First-principles data

Q: What does r²SCAN+D3(BJ) give for Hf2SnS4Se2 (space group P3m1) (+1.5% biaxial strain in the (0001) plane, other dimensions held)?
A: The calculated band gap is 1.0 eV.